DFT results

When SbAs3 in R-3m is calculated with r²SCAN (remark: doubtful), the mean density of states in a window of roughly ±0.4 eV centred on EF is 0.147 states/eV per atom.
We ran r2SCAN+D3(BJ) on Ga replacing Ge (GaGe) in ordered Sn₀.₅Ge₀.₅Se₂ in P3̄m1 (1 in 4) (remark: doubtful) and found that its mean density of states in a window of roughly ±0.4 eV centred on EF is 0.243 states/eV per atom.
We ran GGA-PBE on a neutral As vacancy (8-fold site) in Zr2As3Se in P4mm (24-atom cell) and found that its mean density of states in a window of roughly ±0.4 eV centred on EF is 0.271 states/eV per atom.
When Rb at the K position in KBi$_{2}$ in I4$_{1}$/amd, tetragonal (+3.6% biaxial strain in the (001) plane, 1/8 doping) is calculated with GGA-PBEsol (remark: doubtful), the mean density of states in a window of roughly ±0.4 eV centred on EF is 0.475 states/eV per atom.
We ran GGA-PBE on VAlSb in P3112 and found that its mean density of states in a window of roughly ±0.4 eV centred on EF is 0.602 states/eV per atom, its spin polarization around the Fermi energy is 9.22 % and its max. atomic spin moment ms is 0.454 Bohr magnetons.
When a neutral Ge antisite on the Sn site (GeSn) in Ge₂Sn in P3̄m1 (24-atom cell) is calculated with GGA-PBEsol, the mean density of states in a window of roughly ±0.4 eV centred on EF is 0.161 states/eV per atom.
We ran r2SCAN+SOC on NbWMo in P3m1 and found that its mean density of states in a window of roughly ±0.4 eV centred on EF is 0.483 states/eV per atom.
We ran revPBE on Zn substituting for Si (site 1 of 3) in Pt4GeSi3 in Pm (8.33% Zn) and found that its mean density of states in a window of roughly ±0.4 eV centred on EF is 0.241 states/eV per atom.
When rock-salt HfC in Fm-3m is calculated with LDA, the mean density of states in a window of roughly ±0.4 eV centred on EF is 0.144 states/eV per atom.
We ran r²SCAN on Fe₂CoNi₂ in Cm (remark: doubtful: the average over energy may be far from the value at the Fermi level itself, and can even change the other way) and found that its mean density of states in a window of roughly ±0.4 eV centred on EF is 0.794 states/eV per atom.
We ran r²SCAN on As replacing S (AsS) (site 3 of 3) in NbWS₃Se in P3m1 (16.7% As) (remark: doubtful) and found that its mean density of states in a window of roughly ±0.4 eV centred on EF is 0.561 states/eV per atom.
We ran vdW-DF2 on the neutral H interstitial (Hᵢ) in beta-MoTe₂ (24-atom cell) and found that its mean density of states in a window of roughly ±0.4 eV centred on EF is 0.383 states/eV per atom.
We ran GGA-PBEsol on NbAu in Pm-3m and found that its mean density of states in a window of roughly ±0.4 eV centred on EF is 1.325 states/eV per atom and its alloy formation energy referenced to the Im3̄m phases of niobium and gold is 88.37 meV atom⁻¹.
We ran AM05 on Ge replacing Ga (GeGa) (next to 1 N) in Ga₂NP in P3m1 (1 in 18) and found that its mean density of states in a window of roughly ±0.4 eV centred on EF is 0.061 states/eV per atom.
When P replacing S (PS) (site 2 of 3) in ZrTiS₃Se in P3m1 (1 in 12) is calculated with r2SCAN+D3(BJ) (remark: doubtful), the mean density of states in a window of roughly ±0.4 eV centred on EF is 0.226 states/eV per atom.
When Al replacing Si (AlSi) in MnP-type PtSi (25% Al) is calculated with GGA-PBEsol, the mean density of states in a window of roughly ±0.4 eV centred on EF is 0.206 states/eV per atom.